Calculated properties

formula	space group	system	method	minimum In–Se interatomic distance in charge state +1 [Å]	indium displacement from the lattice site in the +1 charge state [Å]
MgZn7Se8	F-43m	In on Mg's site, an ordered alloy	DD-RSH-CAM	2.55	0.02